First-principles data

aqueous cleavage of the Si-Si bond of SiH2(OH)-SiH2CH3 (a cluster model of carbon-doped silicon) by F⁻, 3 further explicit waters, etchant at 1 mol/L, associative path by PBE0-D3(BJ)/SMD//B3LYP-D4 (remark: this method missed its lab check; the change with temperature is unreliable) => log10 k (Eyring, per bond, k in s⁻¹, 80 °C, 1 M etchant) -1.6
InGaZnO₄ (amorphous), In atom (bonded to 5 O; 3.31 Å from the defect) at interstitial H (charge +1; as a hydroxyl; nearest metals Ga at 2.5 Å, In at 2.7 Å, In at 2.8 Å, Ga at 3.1 Å and In at 3.1 Å) by LAK on r2SCAN geometries (remark: such values missed their lab check, which had only other elements; a learned potential made the glass) => QCC C_Q for In-115 111 MHz
a-InZnO (In:Zn = 1:5), In atom (with a share of the trapped electrons; neighbours O at 2.19, 2.22, 2.26 and 2.26 Å; nearest metal Zn at 2.78 Å; 1.53 Å from the defect) at an O vacancy (charge 0; the missing O was bonded to 3 In and 2 Zn; nearest metals In at 1.5 Å, Zn at 2.2 Å, Zn at 2.3 Å, In at 2.6 Å and In at 2.6 Å) by r2SCAN ΔSCF (remark: not checked against measurements; a learned potential made the glass) => In 3d BE shift vs. mean In BE of the defect-free film -0.49 eV
aqueous cleavage of the Zn-O bond of Zn(OH)(H2O)2-OZn(OH)(H2O)2 (a cluster model of an oxide of In, Ga, Zn or Sn, such as IGZO or ITO) by H2O2 (keeping its O-O bond), 3 further explicit waters, etchant at 1 mol/L, a path on which the metal first binds the new group by B3LYP-D4/C-PCM (remark: this method missed its lab check; the metal has fewer neighbors than in many solids, so may react far more easily than its film; the metal may hold too few waters; ωB97M-V's barriers on metals are below measured ones; forms with a further bridge, which can be much lower, were left out) => G(top) − G(bottom) at 25 °C for the two points that set the ωB97M-V barrier 37.8 kJ/mol
Ba₃Hf₂O₇ in the Ruddlesden-Popper structure, stress-free, space group I4/mmm, the ideal Ruddlesden-Popper cell's axes a ≤ b by LDA (remark: this method missed its lab check) => a 4.124 Å, lattice parameter b 4.124 Å, cell length c 21.445 Å, V/f.u. 182.32 Å3
a free-standing (100) film of 8 cation layers cut from rock salt (Fm-3m) MgO, 2×2 cell, with 1 × (O replaced by 2 F) on each face per 35 Å² cell by r2SCAN+rVV10 (remark: not checked against measurements) => average bond distance in metal layer 1 counting inward from the surface (mean of top and bottom) 2.095 Å, average bond distance in metal layer 2 counting inward from the surface (mean of top and bottom) 2.088 Å, average bond distance in metal layer 3 counting inward from the surface (mean of top and bottom) 2.096 Å, average bond distance in metal layer 4 counting inward from the surface (mean of top and bottom) 2.094 Å
Ba₄Hf₃O₁₀ in the Ruddlesden-Popper structure, stress-free, space group I4/mmm, the ideal Ruddlesden-Popper cell's axes a ≤ b by PBEsol (remark: the same calculation in r2SCAN+rVV10 missed its lab check; its symmetry isn't settled) => soft-mode frequency (E ∥ a) 99 cm^-1, soft-mode frequency along the b axis 99 cm^-1, soft phonon frequency for polarization along c 114 cm^-1, soft-mode fraction of the ionic dielectric constant along a 0.22, Δε_soft/ε_ion along b 0.22, c-axis soft-mode contribution normalized to the c-axis ionic dielectric constant 0.16
monoclinic ZrO2 (P21/c), W on Zr's site, net spin 2 μB at charge 0 and 3 μB at charge -1 by HISS + one-dimensional multiphonon theory with HSE06 coupling (remark: from an extrapolated curve; other routes probably dominate; such values missed their lab check badly, and real capture can be far faster) => direct multiphonon electron capture cross-section at 300 K, charge state 0 1.4e-17 cm²
amorphous SiO2 with 4.1 OH per nm², reaction O-H* + Hf(MeCp)2Me(OMe) → O-Hf(MeCp)2Me* + MeOH (Hf(MeCp)2Me(OMe) = methoxo(methyl)bis(methylcyclopentadienyl)hafnium) at a full inhibitor layer of acetic acid (bound by AcOH + OH* → C2H3O2* + H2O; 3.4 per nm²), less one molecule per cell,, 1.45 nm² cell by ωB97M-V//r2SCAN+rVV10 (remark: not checked against measurements; one patch of a glass that a learned potential made; the slab has a lower form) => saddle-point energy relative to the isolated reactants -0.22 eV, ETS − EIS, with the adsorbed state as initial state (IS) 0.93 eV, shift of the transition-state energy by the inhibitor, inhibited less uninhibited surface, each at its best site 0.70 eV, ΔEr for forming the adsorbed products from the non-interacting reactants -0.54 eV, overall reaction energy, separated reactants to separated products -0.63 eV
amorphous InGaZnO_x (In/Ga/Zn molar ratio 10/1/1), O atom (bonded to 4 In; 2.78 Å from the defect) at an O vacancy (charge 0; the missing O was bonded to 3 In; nearest metals In at 1.9 Å, In at 2.0 Å, In at 2.3 Å, In at 3.5 Å and In at 3.8 Å) by HSE06 on r2SCAN geometries (remark: such values missed their lab check; a learned potential made the glass; it may ionize in a larger cell) => ¹⁷O C_Q -2.28 MHz
C–Xe pair (neutral atoms, isolated), lowest electronic state found, relative to the separate atoms by scalar-relativistic LDA (remark: not checked against measurements) => pair potential V(r) at r = 0.45 Å 935.8 eV, pair potential V(r) at r = 0.5 Å 700.3 eV, pair potential V(r) at r = 0.6 Å 404.0 eV, pair potential V(r) at r = 0.7 Å 245.7 eV, pair potential V(r) at r = 0.8 Å 158.3 eV, pair potential V(r) at r = 0.9 Å 105.2 eV
antiferrodistortive STO, titanium-site copper, charge -2, spin 1/2, about C1 symmetry, nucleus: Ti with 6 O at 1.80 to 2.06 Å, 3.86 Å from the atom with the most spin by PBEsol on HSE06 geometries (remark: not checked against measurements; some of the distortion may be the host's own) => e²qQ/h of ⁴⁷Ti -17.0 MHz